Calculated properties

Formula	Symmetry	Functional	Result
MnPd₄	P-1	SCAN+rVV10	electronic DOS in a window of about ±0.4 eV centered on the Fermi energy 0.987 states/eV per atom; largest local magnetic moment (spin contribution) 4.180 Bohr magnetons
Ba2VO3H	Immm	r²SCAN	largest local magnetic moment (spin contribution) 1.490 Bohr magnetons
CaZrO3	P4/mbm	TASK	median energy of optical transitions 9.912 eV
Au₃Cu₄In₂	C2/m	r²SCAN	lowest ω_opt(Γ) (< 0 if imaginary) 39.50 cm^-1